Simulation summary

Formula; System; Functional; Remark; ΔE vs. B(ads) [eV]
interstitial boron just below the Co/Si-terminated (100) surface of CoSi; 1.3 B/nm², most stable site at a depth of 2.15–4.3 Å; rev-vdW-DF2; "this method missed its lab check on pure metals; metastable, as a structure with a displaced host atom lies lower; reference state: run without spin, though it may be magnetic"; 1.08